Simulation summary

crystal & case & functional & remark & O 1s BE (vs. E_vac of the adsorbate-free surface, one-point calibration to experiment) [eV] & binding energy offset of the oxygen 1s photoemission peak from the substrate's own peak [eV] \\
\hline
dried amorphous SiO2 surface with strained, exposed Si and a free OH density of 1.4 nm⁻² & O atom (in C3H7O; bonded to C, and to Si of the surface; accepting an H bond from O) of reacted iPrOH (split into C3H7O (on Si) and H (on O)), θ = 0.69 nm⁻² & HSE06 ΔSCF on r²SCAN+rVV10 geometries & its lab check passed, but had no case like this; one small patch, and a learned potential made the glass; the surface is metastable, as it has a lower form; other products may be lower & 538.22 & 0.06 \\